Task: estimate the DFT (r2SCAN) result for FeCoB (Fmmm).
Answer: highest magnetic moment on any atom 2.40 μB, μ_0M_s 1.62 T, absolute value of the spin polarization at EF 59 % and lowest energy among non-FM spin configurations, referenced to FM 102 meV per magnetic atom